compound & space group & case & functional & remark & result \\
\hline
LaBiO$_2$S & P3m1, no. 156 & - & r2SCAN & - & centre wavenumber of the strongest Raman band 71 cm⁻¹; % of total integrated Raman intensity in the dominant peak 47; Raman efficiency (strongest line) 1200 ×10⁻⁹ per cm per sr; Raman efficiency (total) 2500 ×10⁻⁹ per cm per sr; average electronic dielectric constant 6.59 \\
Ta$_2$O$_5$ & Cmcm, no. 63 & T = 600 K & r2SCAN & - & lattice thermal conductivity κ$_L$ 3.4 W m-1 K-1; isotopically pure lattice thermal conductivity 3.5 W m-1 K-1; lattice thermal conductivity κ$_L$ for 100 nm grains 2.8 W m-1 K-1; thermal diffusivity of the lattice 1.3 mm²/s; heat capacity at constant volume (C$_v$) 2.69 MJ/(m³ K); anharmonic phonon linewidth as a percentage of phonon frequency (weighted by heat capacity) 5.9 \\
Sr$_2$CaAs$_2$ & Ibam, no. 72 & n-type carriers & r2SCAN + spin-orbit coupling & - & S (300 K, doping 1e+18 cm⁻³) -352 μV K⁻¹; S (300 K, doping 1e+19 cm⁻³) -193 μV K⁻¹; S (300 K, doping 1e+20 cm⁻³) -116 μV K⁻¹; S (300 K, doping 1e+21 cm⁻³) -58 μV K⁻¹ \\
Ti3C2N & Immm & - & r2SCAN & - & Drude plasma energy 5.4 eV; Fermi-surface rms of the electron group velocity 0.67 ×10⁶ m/s; total DOS at the Fermi level (both spins) 0.25 per eV per atom; electron-phonon coupling strength 0.38; transport electron-phonon coupling constant 0.47; λ$_{tr}$-weighted median phonon energy 44 meV \\
Tl$_3$V$_5$O$_{14}$ & P31m, no. 157 & - & r2SCAN & signs depend on the cell's orientation & piezoelectric matrix element d$_{11}$ (strain-charge form) -3.9 pC/N; piezoelectric matrix element d$_{15}$ (strain-charge form) 42.5 pC/N; piezoelectric matrix element d$_{31}$ (strain-charge form) -0.1 pC/N; piezoelectric matrix element d$_{33}$ (strain-charge form) 14.5 pC/N \\
BaSn$_2$O$_2$(OH)$_2$ & P2$_1$/m, no. 11 & p-type transport & HSE06 + spin-orbit coupling & - & S (300 K, doping 1e+18 cm⁻³) 598 μV K⁻¹; S (300 K, doping 1e+19 cm⁻³) 400 μV K⁻¹; S (300 K, doping 1e+20 cm⁻³) 208 μV K⁻¹; S (300 K, doping 1e+21 cm⁻³) 56 μV K⁻¹ \\
Hf$_3$SnO$_8$ & P2, no. 3 & - & r2SCAN & - & pressure shift rate of the highest-frequency vibrational mode 4.7 cm-1/GPa; mode Grüneisen parameter γ(ω$_{max}$) 1.12; lowest mode Grüneisen constant from 50 cm-1 upwards -4.6; incompressibility 186 GPa \\
chalcopyrite CuBS$_2$ & - & - & r2SCAN & - & vibrational free energy at 50 K 63 meV per atom; vibrational free energy at 100 K 61 meV per atom; vibrational free energy at 200 K 52 meV per atom; vibrational free energy at 298 K 35 meV per atom; vibrational free energy at 600 K -55 meV per atom; vibrational free energy at 1000 K -230 meV per atom \\
Sr5V3O12(O2) & P63/m & - & r2SCAN & - & formation energy per atom -2.93 eV/atom \\
Sr$_3$SbBO$_3$ & P6$_3$/mmc, no. 194 & n-type carriers & r2SCAN + spin-orbit coupling & - & S (600 K, doping 1e+18 cm⁻³) -683 μV K⁻¹; S (600 K, doping 1e+19 cm⁻³) -485 μV K⁻¹; S (600 K, doping 1e+20 cm⁻³) -291 μV K⁻¹; S (600 K, doping 1e+21 cm⁻³) -126 μV K⁻¹ \\
Ca$_3$SiO$_5$ & P6$_3$mc, no. 186 & - & r2SCAN & signs depend on the cell's orientation & r$_{33}$^ion 1.48 pm/V; r$_{13}$^ion -0.51 pm/V; r$_{51}$^ion -0.22 pm/V \\
Ta$_2$Te$_3$ & C2/m, no. 12 & - & PBEsol + spin-orbit coupling & - & (1/ρ)(dρ/dT) at room temperature 0.35 % per K; electrical resistivity at 77 K 33 μΩ-cm; lowest 8 nm nanowire resistivity among the three axes at room temperature 130 μΩ-cm; current-weighted MFP at room temperature 3.2 nm; Drude relaxation time at room temperature 11 fs; electronic contribution to the thermal conductivity at room temperature (Wiedemann–Franz law) 4.4 W m-1 K-1 \\